First-principles data

[rVV10] Sb2SSeI2 (Pm, #6), bromine replacing sulfur, sublattice concentration 1/4: lattice constant a = 6.250 Å, lattice constant b = 4.234 Å, lattice constant c = 7.816 Å, mean distance from the doped site to its 3 nearest neighbours = 3.044 Å, change in volume per atom = 0.934 %
[r2SCAN] ZrNbCN (Pmm2), neutral Zr vacancy (next to 2 C and 4 N), 32-atom cell: mean outward shift of the defect site's first shell of neighbours = 0.044 Å, largest shift of a host atom = 0.155 Å
[r²SCAN+SOC] CdHg3S2Te2 (Amm2, #38), neutral sulfur-on-tellurium antisite defect (next to 4 Hg), pure-element reservoirs, 32-atom supercell (remark: doubtful: it includes the strain energy of another functional's geometry): defect formation energy = -0.01 eV
[LDA] Ru4CuAl5, (110) film, about 9 Å thick ({310} on the underlying cubic axes), with Ir for the outermost Ru: density of states within about 0.2 eV of the Fermi level = 0.606 states/eV per atom
[PET-OMAD-S (machine-learned potential)] V2MoRu3 (P4/mmm, #123), neutral molybdenum-site vacancy, pure-element reservoirs, 24-atom supercell: defect formation energy = 2.19 eV
[optB88-vdW] Ca3AuIn3Ge2 (P-62m, #189), (10-10) face, slab thickness = 19.0 Å: work function = 3.34 eV
[LDA] NaTi7Al4N4 (Aem2, #39), dopants on mutually distant sites: density of states within about 0.4 eV of the Fermi level = 0.431 states/eV per atom
[PET-OMat-S (machine-learned potential)] Co2PdNi5 (R3m, #160), (11-20) face, slab thickness = 5.0 Å: surface energy = 2.14 J/m2
[rMS-RPBEl] TiSb4 (Cmmm, #65): energy of formation = -0.11 eV/atom
[PBEsol] NbPd9Ag2 (P4/mmm, #123), platinum replacing palladium (site 1 of 4), sublattice concentration 1/18: density of states within about 0.4 eV of the Fermi level = 0.844 states/eV per atom
[rVV10] TaW3S5Se3 (Pm, #6), molybdenum replacing tungsten (next to 2 S and 4 Se), sublattice concentration 1/6: density of states within about 0.4 eV of the Fermi level = 0.263 states/eV per atom
[HSE06] LaYPd5Ga2 (P4/mmm, #123), silicon replacing gallium, sublattice concentration 1/8: substitution energy = -0.47 eV